Calculated properties

compound	space group	method	volume per atom [Å3/atom]
Cs2PbSnCl6	P4/m	DFT-PBEsol	33.7
Li4SnO4	P-1, no. 2	MACE-MPA-0 (machine-learned potential)	11.5